formula & symmetry & theory & low-frequency dielectric constant & measured \\
\hline
potassium thioantimonate (K$_3$SbS$_4$) & R3c & DFT (r2SCAN) & 7 & - \\
cesium tantalate (CsTaO$_3$) & R3m & DFT (r2SCAN) & 14 & - \\
cesium potassium bismuth fluoride (CsK$_2$BiF$_6$) & Pmmm & hybrid DFT (HSE06) & 24 & - \\
rubidium thallium tungsten oxide (RbTlWO$_4$) & C2 & DFT (r2SCAN) & 10 & - \\
bismuth telluride (Bi$_2$Te$_3$) & P-3m1 & r²SCAN+rVV10 & 55 & Bi2Te3 (Sb2Te3 type): static permittivity 360 (single crystal, in the basal plane, 298 K, from two-oscillator fit, far-infrared reflectivity) \\
BeB$_2$C$_2$ & Pmc2$_1$ & DFT (r2SCAN) & 10 & - \\
Ca3In2N4 & C2/c & DFT (r2SCAN) & 29 & - \\
K$_2$NbSbO$_6$ & Fm-3m & DFT (r2SCAN) & 23 & - \\